DFT results

Crystal; Symmetry; System; Functional; Remark; Result
orthorhombic NiSi; Pnma; Ge–C complex, with Ge substituting for Si and C sitting off-center in the Ni vacancy,, MnP-type structure, 96-site supercell, pair separation 4.18 Å, lattice-site separation 3.48 Å, no shared host neighbors, C coordinated by 4 Si and 1 Ni; r2SCAN meta-GGA; "not checked against measurements; may include binding to the vacancy beside C"; E_bind (> 0 attractive, < 0 repulsive) -0.022 eV
Ru; P63/mmc; C-N pair (interstitial C and interstitial N), 96-site supercell, 2.68 Å apart, sharing 2 host neighbours, C beside 6 Ru, N beside 6 Ru; PBEsol on rescaled r2SCAN geometries; not checked against measurements; E_bind (> 0 attractive, < 0 repulsive) -0.358 eV
one Re atom on a free-standing InSe monolayer missing one Se atom from its upper face; -; -; r2SCAN+rVV10; this method missed its lab check; "Eb at the lowest-energy site, relative to the free atom (positive = bound) 5.70 eV; ΔETS for atom permeation, referenced to the gas-phase atom -2.20 eV; energy change on moving one Re atom from the bulk to its most stable site 2.26 eV; transition-state energy for passing through the sheet, relative to bulk Re 5.76 eV; ΔE at the most stable site, relative to an adatom on the defect-free sheet -5.05 eV; ETS for penetration vs. adatom on the pristine sheet -1.55 eV"
one In atom on free-standing pristine monolayer 1H-MoS2, at 6% biaxial tension; -; -; HSE06+rVV10 on r2SCAN+rVV10 geometries; the same calculation in r2SCAN+rVV10 missed its lab check; "Eb at the lowest-energy site, relative to the free atom (positive = bound) 2.57 eV; ΔETS for atom permeation, referenced to the gas-phase atom 0.39 eV"
Co; Fm-3m; Mn-O pair (Mn on Co's site and interstitial O), 108-site supercell, 3.09 Å apart, sharing 3 host neighbours, O beside 6 Co, parallel moments; r2SCAN meta-GGA; "not checked against measurements; r2SCAN overstates cobalt's moment"; E_bind (> 0 attractive, < 0 repulsive) 0.008 eV
one Nb atom on free-standing monolayer 1H-WSe2 with a vacancy of one W and all its six Se neighbours; -; -; RPBE on r2SCAN+rVV10 geometries; "the same calculation in r2SCAN+rVV10 missed its lab check; includes a lasting relaxation of the sheet; the empty opening is metastable"; "Eb at the lowest-energy site, relative to the free atom (positive = bound) 8.03 eV; ΔE at the most stable site, relative to an adatom on the defect-free sheet -6.81 eV"
cubic Al; Fm3̄m; W_Al + O_i defect complex, supercell with 108 lattice sites; PBEsol on rescaled r2SCAN geometries; "not checked against measurements; may not be converged with the k-mesh"; binding energy (most stable structure identified, positive for attraction and negative for repulsion) 0.044 eV
cubic Cu; Fm3̄m; Ti_Cu–F_Cu defect pair, 108-site cell, d = 4.17 Å (sites 3.57 Å apart), no host neighbours in common; RPBE on rescaled r2SCAN geometries; the same calculation in r2SCAN missed its lab check on indium's pairs in Cu and Ag; E_bind (> 0 attractive, < 0 repulsive) -0.052 eV
cubic Nb; Im3̄m; H-O interstitial pair, 108-site supercell, pair separation 3.27 Å, 1 common host neighbor, H coordinated by 4 Nb and O by 6 Nb; PBEsol on rescaled r2SCAN geometries; not checked against measurements; E_bind (> 0 attractive, < 0 repulsive) -0.148 eV
one Nb atom on free-standing monolayer 1H-MoSe2 with a vacancy of one Mo and three of its Se neighbours (cut from the upper face); -; -; HSE06+rVV10 on r2SCAN+rVV10 geometries; the same calculation in r2SCAN+rVV10 missed its lab check; "Eb at the lowest-energy site, relative to the free atom (positive = bound) 8.06 eV; ΔETS for atom permeation, referenced to the gas-phase atom -7.90 eV; ΔE at the most stable site, relative to an adatom on the defect-free sheet -5.79 eV; ETS for penetration vs. adatom on the pristine sheet -5.63 eV"
one F guest atom on free-standing monolayer 1H-MoS₂ with a top-and-bottom pair of V_S (closest possible); -; -; rev-vdW-DF2 on r2SCAN+rVV10 geometries; barely checked against measurements; "Eb (most stable site, vs. free atom, positive when bound) 4.67 eV; E_ads(½ F₂) at the deepest site -3.49 eV; ΔE vs a pristine-sheet adatom (deepest site) -2.94 eV"
one vanadium atom on free-standing monolayer 1H-MoSe₂ with a vacancy of one molybdenum and three of its selenium neighbours (cut from the upper face); -; -; rev-vdW-DF2 on r2SCAN+rVV10 geometries; the same calculation in r2SCAN+rVV10 missed its lab check; "Eb at the lowest-energy site, relative to the free atom (positive = bound) 6.30 eV; ΔETS for atom permeation, referenced to the gas-phase atom -5.53 eV; ΔE at the most stable site, relative to an adatom on the defect-free sheet -4.14 eV; ETS for penetration vs. adatom on the pristine sheet -3.37 eV"
lone O atom on free-standing monolayer h-BN with a four-atom defect hole consisting of one B site and its three neighbouring sites; -; -; rev-vdW-DF2 on r2SCAN+rVV10 geometries; barely checked against measurements; "Eb (most stable site, vs. free atom, positive when bound) 9.27 eV; E_ads(½ O₂) at the deepest site -6.21 eV; ΔE vs a pristine-sheet adatom (deepest site) -7.34 eV"
lone Se atom on free-standing monolayer h-BN with a four-atom defect hole consisting of one B site and its three neighbouring sites; -; -; rev-vdW-DF2 on r2SCAN+rVV10 geometries; barely checked against measurements; "Eb (most stable site, vs. free atom, positive when bound) 4.19 eV; ΔE vs a pristine-sheet adatom (deepest site) -3.52 eV"
cubic Mo; Im3̄m; Al_Mo + B_i defect complex, supercell of 108 sites, pair distance 4.77 Å, 1 shared host neighbour, B with 6 neighbouring Mo; PBEsol on rescaled r2SCAN geometries; "not checked against measurements; too high if a lone guest has a lower form; the interaction reaches far, so further shells and periodic images may matter"; E_bind (> 0 attractive, < 0 repulsive) 0.342 eV
Zn/1H-MoTe₂ monolayer with one upper-face Te monovacancy (one Zn atom, no substrate); -; -; RPBE on r2SCAN+rVV10 geometries; the same calculation in r2SCAN+rVV10 missed its lab check; "Eb at the lowest-energy site, relative to the free atom (positive = bound) 0.74 eV; ΔETS for atom permeation, referenced to the gas-phase atom 2.00 eV; ΔE at the most stable site, relative to an adatom on the defect-free sheet -0.87 eV; ETS for penetration vs. adatom on the pristine sheet 1.87 eV"
one Re atom on free-standing monolayer 1T-ZrS2 with one S vacancy in the upper face; -; -; HSE06+rVV10 on r2SCAN+rVV10 geometries; the same calculation in r2SCAN+rVV10 missed its lab check; "Eb at the lowest-energy site, relative to the free atom (positive = bound) 5.04 eV; ΔETS for atom permeation, referenced to the gas-phase atom -2.79 eV; ΔE at the most stable site, relative to an adatom on the defect-free sheet -1.01 eV; ETS for penetration vs. adatom on the pristine sheet 1.23 eV"
one Cd atom on free-standing monolayer 1H-MoTe2 with one Mo vacancy; -; -; HSE06+rVV10 on r2SCAN+rVV10 geometries; the same calculation in r2SCAN+rVV10 missed its lab check; "Eb at the lowest-energy site, relative to the free atom (positive = bound) 2.02 eV; ΔETS for atom permeation, referenced to the gas-phase atom -0.19 eV; ΔE at the most stable site, relative to an adatom on the defect-free sheet -1.74 eV; ETS for penetration vs. adatom on the pristine sheet 0.09 eV"
tetragonal CuAl₂; I4/mcm; W_Al + O_i defect complex, θ-phase supercell with 96 lattice sites; r2SCAN meta-GGA; "not checked against measurements; the interaction reaches far, so further shells and periodic images may matter"; binding energy (most stable structure identified, positive for attraction and negative for repulsion) 0.212 eV
one Hf atom on suspended single-layer 1H-WSe₂ with a vacancy cluster of one W plus three nearest-neighbour Se atoms, cut from the top face; -; -; HSE06+rVV10 on r2SCAN+rVV10 geometries; the same calculation in r2SCAN+rVV10 missed its lab check; "Eb at the lowest-energy site, relative to the free atom (positive = bound) 8.61 eV; ΔE at the most stable site, relative to an adatom on the defect-free sheet -6.96 eV"
one Sr atom on free-standing monolayer 1H-TaS2 with O in place of one S of the upper face; -; -; RPBE on rev-vdW-DF2 geometries; the same calculation in r2SCAN+rVV10 missed its lab check; "Eb at the lowest-energy site, relative to the free atom (positive = bound) 4.65 eV; ΔETS for atom permeation, referenced to the gas-phase atom -1.07 eV; ΔE at the most stable site, relative to an adatom on the defect-free sheet -0.54 eV; ETS for penetration vs. adatom on the pristine sheet 3.05 eV"
cubic NiAl; Pm3̄m; Si–O complex, with Si substituting for Al and O sitting off-center in the Ni vacancy,, CsCl prototype, 108 sites in the supercell, d = 3.79 Å, site distance 4.75 Å, common host neighbours: 1, 4 Al + 1 Ni around O; r2SCAN meta-GGA; "not checked against measurements; may include binding to the vacancy beside O"; E_bind (> 0 attractive, < 0 repulsive) 0.055 eV
one Zn atom on suspended single-layer 1H-WSe₂ with a vacancy cluster of one W plus three nearest-neighbour Se atoms, cut from the top face; -; -; RPBE on r2SCAN+rVV10 geometries; the same calculation in r2SCAN+rVV10 missed its lab check; "Eb at the lowest-energy site, relative to the free atom (positive = bound) 0.87 eV; ΔETS for atom permeation, referenced to the gas-phase atom -0.55 eV; ΔE at the most stable site, relative to an adatom on the defect-free sheet -0.99 eV; ETS for penetration vs. adatom on the pristine sheet -0.67 eV"
one Br atom on a free-standing graphene sheet bearing a Stone–Wales defect; -; -; r2SCAN+rVV10; barely checked against measurements; "Eb (most stable site, vs. free atom, positive when bound) 0.92 eV; E_ads(½ Br₂) at the deepest site 0.24 eV; ΔE vs a pristine-sheet adatom (deepest site) -0.18 eV"